Formula  Space group  Case  Functional  Remark  Work function [eV]
Y3Rh2In  P4/mmm  (110) surface, 9.5 Å film  vdW-DF2  -  3.75
Ta3Au  P4/mmm  (110) surface, 4.8 Å film  mBEEF  -  4.53
Mg-Y-Ru compound Mg3Y4Ru2  No. 10  (110) facet, slab thickness = 13.6 Å  r2SCAN  -  3.16
Au-Ag-Sn compound Au6Ag5Sn  No. 12  (010) facet, slab thickness = 4.4 Å  r2SCAN  -  4.52
ordered LaAgSi0.5Sn0.5(11-20) surface  No. 156  slab thickness = 7.0 Å  SG4  -  3.69
Sr-Pt-Ag-Ga compound SrPtAgGa2  No. 129  (100) facet, slab thickness = 8.8 Å  r²SCAN+SOC  -  3.66
ordered Hf0.5Zr0.5STe  No. 10  atomically thin sheet, 1L nanosheet  r²SCAN+D3(BJ)  doubtful  5.07
Mg-Ir compound MgIr4  -  (110) slab, thickness ≈ 13 Å, indexed as {210} in the underlying cubic cell  optB88-vdW  -  4.75
Nb-Pd compound Nb3Pd2  No. 139  (101) facet, slab thickness = 11.0 Å  PBEsol  -  4.36
FeIr2  P-3m1  (11-20) surface, 5.3 Å film  PBEsol  -  4.92
MnPt2Zn8  Immm  (010) surface, 10.5 Å film  PBEsol  not the ground state  4.46
TaV2N (tantalum vanadium nitride)  No. 12  (010) facet, slab thickness = 6.5 Å  r2SCAN  -  4.38